r2SCAN shifted to the HSE06 gap gives Cs2MnFe(CN)6 (Fm-3m) an absorption threshold for vertical transitions at α = 10 μm⁻¹ of 5.33 eV, a direct contribution to the absorption coefficient at 589 nm of 0.00 per μm and a photovoltaic efficiency limit of a 0.5 μm film from direct optical transitions of 0.0 %.
r2SCAN shifted to the HSE06 gap predicts that BaCeO3 (Pm-3m) has an absorption threshold for vertical transitions at α = 10 μm⁻¹ of 5.06 eV, a direct contribution to the absorption coefficient at 589 nm of 0.00 per μm and a photovoltaic efficiency limit of a 0.5 μm film from direct optical transitions of 0.0 %.
r2SCAN shifted to the HSE06 gap gives antiperovskite lithium oxide bromide (No. 221) an absorption threshold for vertical transitions at α = 10 μm⁻¹ of 6.53 eV, a direct contribution to the absorption coefficient at 589 nm of 0.00 per μm and a photovoltaic efficiency limit of a 0.5 μm film from direct optical transitions of 0.0 %.
r2SCAN shifted to the HSE06 gap predicts that Rb<sub>2</sub>TaNbO<sub>6</sub> (No. 225) has an absorption threshold for vertical transitions at α = 10 μm⁻¹ of 3.83 eV, a direct contribution to the absorption coefficient at 589 nm of 0.00 per μm and a photovoltaic efficiency limit of a 0.5 μm film from direct optical transitions of 0.9 %.
r2SCAN+U shifted to the HSE06 gap gives cubic spinel monocalcium ferrite an absorption threshold for vertical transitions at α = 10 μm⁻¹ of 3.60 eV, a direct contribution to the absorption coefficient at 589 nm of 0.00 per μm and a photovoltaic efficiency limit of a 0.5 μm film from direct optical transitions of 1.4 %.
r2SCAN shifted to the HSE06 gap predicts that Sr7CaTi8O24 (Pm-3m) has an absorption threshold for vertical transitions at α = 10 μm⁻¹ of 4.07 eV, a direct contribution to the absorption coefficient at 589 nm of 0.00 per μm and a photovoltaic efficiency limit of a 0.5 μm film from direct optical transitions of 0.4 %.
r2SCAN+U shifted to the HSE06 gap gives MgCdCr4O8 (F-43m) an absorption threshold for vertical transitions at α = 10 μm⁻¹ of 5.18 eV, a direct contribution to the absorption coefficient at 589 nm of 0.00 per μm and a photovoltaic efficiency limit of a 0.5 μm film from direct optical transitions of 0.0 %.
r2SCAN+U shifted to the HSE06 gap predicts that CoF2 (Fm-3m) has an absorption threshold for vertical transitions at α = 10 μm⁻¹ of 6.89 eV, a direct contribution to the absorption coefficient at 589 nm of 0.00 per μm and a photovoltaic efficiency limit of a 0.5 μm film from direct optical transitions of 0.0 %.
r2SCAN+rVV10 shifted to the HSE06 gap predicts that Fr2NaCmCl6 (Fm-3m) has an absorption threshold for vertical transitions at α = 10 μm⁻¹ of 6.54 eV, a direct contribution to the absorption coefficient at 589 nm of 0.00 per μm and a photovoltaic efficiency limit of a 0.5 μm film from direct optical transitions of 0.0 %.
r2SCAN shifted to the HSE06 gap predicts that Na<sub>3</sub>SeF (No. 221) has an absorption threshold for vertical transitions at α = 10 μm⁻¹ of 4.15 eV, a direct contribution to the absorption coefficient at 589 nm of 0.00 per μm and a photovoltaic efficiency limit of a 0.5 μm film from direct optical transitions of 1.3 %.
r2SCAN+rVV10 shifted to the HSE06 gap gives Fr<sub>2</sub>SiCl<sub>6</sub> (No. 225) an absorption threshold for vertical transitions at α = 10 μm⁻¹ of 7.94 eV, a direct contribution to the absorption coefficient at 589 nm of 0.00 per μm and a photovoltaic efficiency limit of a 0.5 μm film from direct optical transitions of 0.0 %.
r2SCAN+rVV10 shifted to the HSE06 gap gives K<sub>2</sub>FeSe<sub>2</sub> (No. 72) an absorption threshold for vertical transitions at α = 10 μm⁻¹ of 1.91 eV and a photovoltaic efficiency limit of a 0.5 μm film from direct optical transitions of 23.0 %.
r2SCAN shifted to the HSE06 gap gives Ba2DySbO6 (Fm-3m) an absorption threshold for vertical transitions at α = 10 μm⁻¹ of 6.74 eV, a direct contribution to the absorption coefficient at 589 nm of 0.00 per μm and a photovoltaic efficiency limit of a 0.5 μm film from direct optical transitions of 0.0 %.
r2SCAN+U shifted to the HSE06 gap predicts that ZnNiAl4O8 (R3m) has an absorption threshold for vertical transitions at α = 10 μm⁻¹ of 6.23 eV, a direct contribution to the absorption coefficient at 589 nm of 0.00 per μm and a photovoltaic efficiency limit of a 0.5 μm film from direct optical transitions of 0.0 %.
r2SCAN shifted to the HSE06 gap gives NaAg3F6 (Amm2) an absorption threshold for vertical transitions at α = 10 μm⁻¹ of 0.78 eV and a photovoltaic efficiency limit of a 0.5 μm film from direct optical transitions of 14.4 %.
r2SCAN shifted to the HSE06 gap predicts that Ba2ZnUO6 (Fm-3m) has an absorption threshold for vertical transitions at α = 10 μm⁻¹ of 4.95 eV, a direct contribution to the absorption coefficient at 589 nm of 0.00 per μm and a photovoltaic efficiency limit of a 0.5 μm film from direct optical transitions of 0.0 %.
r2SCAN+U shifted to the HSE06 gap predicts that Rb<sub>2</sub>NaVF<sub>6</sub> (No. 166) has an absorption threshold for vertical transitions at α = 10 μm⁻¹ of 7.51 eV, a direct contribution to the absorption coefficient at 589 nm of 0.00 per μm and a photovoltaic efficiency limit of a 0.5 μm film from direct optical transitions of 0.2 %.
r2SCAN shifted to the HSE06 gap+SOC gives Cs2PdAt2Cl4 (I4/mmm) an absorption threshold for vertical transitions at α = 10 μm⁻¹ of 1.64 eV and a photovoltaic efficiency limit of a 0.5 μm film from direct optical transitions of 21.6 %.
r2SCAN+U shifted to the HSE06 gap predicts that Rb<sub>3</sub>FeF<sub>6</sub> (No. 225) has an absorption threshold for vertical transitions at α = 10 μm⁻¹ of 6.50 eV, a direct contribution to the absorption coefficient at 589 nm of 0.00 per μm and a photovoltaic efficiency limit of a 0.5 μm film from direct optical transitions of 0.0 %.
r2SCAN shifted to the HSE06 gap predicts that CuPF6 (Fm-3m) has an absorption threshold for vertical transitions at α = 10 μm⁻¹ of 7.10 eV, a direct contribution to the absorption coefficient at 589 nm of 0.00 per μm and a photovoltaic efficiency limit of a 0.5 μm film from direct optical transitions of 0.4 %.
r2SCAN shifted to the HSE06 gap predicts that Ge(SeO<sub>3</sub>)<sub>2</sub> (No. 205) has an absorption threshold for vertical transitions at α = 10 μm⁻¹ of 6.49 eV, a direct contribution to the absorption coefficient at 589 nm of 0.00 per μm and a photovoltaic efficiency limit of a 0.5 μm film from direct optical transitions of 0.0 %.
r2SCAN+rVV10 shifted to the HSE06 gap gives zinc-blende magnesium selenide (No. 216) an absorption threshold for vertical transitions at α = 10 μm⁻¹ of 4.74 eV, a direct contribution to the absorption coefficient at 589 nm of 0.00 per μm and a photovoltaic efficiency limit of a 0.5 μm film from direct optical transitions of 0.6 %.
r2SCAN shifted to the HSE06 gap predicts that ZnO2 (Pa-3) has an absorption threshold for vertical transitions at α = 10 μm⁻¹ of 4.87 eV, a direct contribution to the absorption coefficient at 589 nm of 0.00 per μm and a photovoltaic efficiency limit of a 0.5 μm film from direct optical transitions of 0.0 %.
r2SCAN shifted to the HSE06 gap predicts that Fr<sub>2</sub>TlRhF<sub>6</sub> (No. 225) has an absorption threshold for vertical transitions at α = 10 μm⁻¹ of 5.77 eV, a direct contribution to the absorption coefficient at 589 nm of 0.00 per μm and a photovoltaic efficiency limit of a 0.5 μm film from direct optical transitions of 0.0 %.